Calculations on a Ge dangling bond (backed by two Ge and one O) with As in place of the Ge near the interface of GeO2 on Ge(001) (0.8 Å into the Ge from interface 1) with DFT (r2SCAN) (remark: one site in one model; shallow levels aren't counted) yield a stable charge across the gap of Ge of 0.00 e. Calculations on the V_O + 2F defect close to the HfO₂/Ge(001) interface (0.4 Å into the amorphous HfO2 from interface 1, the upper (001) face of Ge against HfO2) with hybrid DFT (HSE06) (remark: one site in one model; shallow levels aren't counted; includes a wider rearrangement of the stack) yield a stable charge across the gap of Ge of 0.00 e. Calculations on a Ge DB (back bonds: 2 Ge, 1 O) + Cl near the Al₂O₃/Ge(001) interface (0.2 Å into the Ge from interface 2, the lower (001) face of Ge against Al2O3) with HISS (remark: one site in one model; shallow levels aren't counted; a lower structure may be missing) yield a stable charge across the gap of Ge of 0.00 e.